Calculated properties

Formula, Space group, Theory, Transverse speed of sound in a polycrystal [km/s], Elastic Debye temperature [K]
hexagonal PtNi3, No. 194, GGA-PBEsol, 2.450, 361.6
orthorhombic Ti12C3ON2, No. 35, GGA-PBEsol, 5.051, 721.1
monoclinic NiPdCo2Ge8, No. 5, PET-OMat-S (machine-learned potential), 2.419, 323.4
triclinic Ru4YAs2P10, No. 1, SevenNet-l3i5 (machine-learned potential), 2.832, 377.3
orthorhombic AlAuCaSr, No. 38, GGA-PBEsol, 1.624, 178.0
orthorhombic W3Ta, No. 71, GGA-PBEsol, 2.649, 349.2
Sr3SnGe2F18, R32, SevenNet-l3i5+D3(BJ) (machine-learned potential), 1.470, 196.3
cubic TiScSrBaO6, No. 216, GGA-PBEsol, 4.000, 563.3